Simulation summary

When ScNiGe (space group P-62m) is calculated with HSE, the computed energy band gap is 0.00 eV.

When Ga3PAs2 (space group I-4m2) is calculated with HSE, the computed energy band gap is 1.82 eV.

We ran HSE12 on rhombohedral Ag2TeI6 (space group R-3, rhombohedral) and found that its computed energy band gap is 2.39 eV.

We ran HSE on trigonal Ga6N3PAs2 (space group P31m, trigonal) and found that its computed energy band gap is 0.00 eV.